First-principles data

Within r2SCAN+rVV10, the reaction Co(CO)2* + H2 → CoH(CO)2* + H* (with that H on an atom that held the fragment) on TiN(111), with a full layer of O in the places of the next N, and H on one O in three, carrying the product of O-H* + CoCp(CO)2 → O-Co(CO)2* + CpH (0.93 nm² cell) (remark: not checked against measurements; includes a rearrangement of the surface; the precursor's own reaction is doubtful) is found to have an activation barrier (from the adsorbed state) of 0.51 eV. The reaction O-H* + HfCp(NMe2)3 → O-Hf(C5H5)(NMe2)2* + HNMe2 (HfCp(NMe2)3 = (cyclopentadienyl)tris(dimethylamido)hafnium) on monoclinic HfO<sub>2</sub>(-111) hydroxylated to 2.3 OH/nm² at terminal sites and 2.3 OH/nm² at bridging sites (1.31 nm² cell) was studied in r2SCAN+rVV10 (remark: this method missed its lab check on barriers; a lower path may exist), where its activation barrier (from the adsorbed state) equals 0.25 eV and its transition-state energy (relative to the separated reactants) equals -1.24 eV.